Simulation summary

bare Ru(0001) slab, reaction MoCl5 → MoCl5* (between the inhibitors) at a full inhibitor layer of acetylacetone (enol) (bound by Hacac → C5H7O2* + ½ H2; 2.5 per nm²), cell footprint 1.57 nm² by optB88-vdW//r²SCAN+rVV10 (remark: not checked against measurements; the adsorbed precursor is ionized, so this holds only at about one per cell; the inhibitors move aside, over an unknown barrier; the top may be a constrained point on the way into the layer) → energy barrier with respect to the adsorbed state 0.73 eV
gas-phase reaction ZrCp(NMe2)3 + H2O → ZrCp(NMe2)2(OH) + HNMe2 by transition-state theory on ωB97M(2)//PBE0-D3(BJ) (remark: not checked against measurements; the reactants first form a complex; the barrier from the reactants' complex may be much higher) → base-10 logarithm of the per-molecule reaction rate in s⁻¹ at 200 °C and p(co-reactant) = 100 Pa 1.9, base-10 logarithm of the per-molecule reaction rate in s⁻¹ at 300 °C and p(co-reactant) = 100 Pa 1.9, base-10 logarithm of the per-molecule reaction rate in s⁻¹ at 400 °C and p(co-reactant) = 100 Pa 1.9
V$_2$N (divanadium nitride) (P$\bar{3}$1m), W$_\text{i}$ migration by PBEsol on r²SCAN geometries (remark: not checked against measurements) → true interstitial energy above the ground-state configuration on a host lattice site 0.68 eV
amorphous InZnO_x (In/Zn = 1/3), O atom (bonded to 2 In and 2 Zn; 3.88 Å from the defect) at an O vacancy (charge +2; the missing O was bonded to 2 In and 2 Zn; nearest metals In at 2.2 Å, Zn at 2.5 Å, Zn at 2.5 Å, In at 2.7 Å and In at 3.2 Å) by r2SCAN meta-GGA (remark: not checked against measurements; a learned potential made the glass; without the cell's charged background, about 0.2 eV higher per unit of positive charge; with the core hole its sign may differ) → O 1s BE shift (initial state only) vs. mean O BE of the defect-free film 0.30 eV, change in the atom's initial-state O 1s binding energy on introducing the defect -0.04 eV
hydroxylated α-cristobalite SiO$_2$(101) with 4.9 single silanols per nm², reaction O-SiMe3* + N2O → O-SiMe2(OMe)* + N2 (oxidant's insertion; following O-H* + SiMe3(NMe2) → O-SiMe3* + HNMe2; the grafted Si is bonded to one O of the surface), cell cross-section 1.63 nm² parallel to the surface by transition-state theory on rev-vdW-DF2//r²SCAN+rVV10 (remark: not checked against measurements) → log₁₀ of the rate of crossing the barrier from the gas, per free site, in s⁻¹, at p = 1 Torr and T = 100 °C -28.3, log₁₀ of the rate of crossing the barrier from the gas, per free site, in s⁻¹, at p = 1 Torr and T = 200 °C -21.9, log₁₀ of the rate of crossing the barrier from the gas, per free site, in s⁻¹, at p = 1 Torr and T = 300 °C -17.7, log₁₀ of the rate of crossing the barrier from the gas, per free site, in s⁻¹, at p = 1 Torr and T = 400 °C -14.7, lg(k/s⁻¹), adsorbed state → TS, at 100 °C -21.0, lg(k/s⁻¹), adsorbed state → TS, at 200 °C -14.0
dangling bond on a silicon atom with two Si and one O nearest neighbors, in the vicinity of the interface of the Si(001)/SiO$_2$/HfO$_2$ stack, depth 0.5 Å in the Si, lower (001) face against SiO$_2$, interface 4 by r2SCAN meta-GGA (remark: one site in one model; the same calculation in HSE06 failed its lab check) → effective U for charge state 0 0.87 eV
amorphous In$_2$O$_3$ (a-In$_2$O$_3$), O atom (bonded to 3 In; 3.75 Å from the defect) at interstitial H (charge +1; as a hydroxyl; nearest metals In at 2.6 Å, In at 2.6 Å, In at 2.6 Å, In at 3.1 Å and In at 3.5 Å) by LAK on r²SCAN geometries (remark: such values missed their lab check; a learned potential made the glass) → ¹⁷O quadrupolar coupling constant C_Q 5.34 MHz
the gas-phase reaction PH2(OiPr) → PH3 + Me2CO by PBE0-D3(BJ) (remark: not checked against measurements) → one-step activation enthalpy at 298 K 291.5 kJ mol⁻¹, one-step entropy change on activation at 298 K and 1 bar -5 J/(mol K)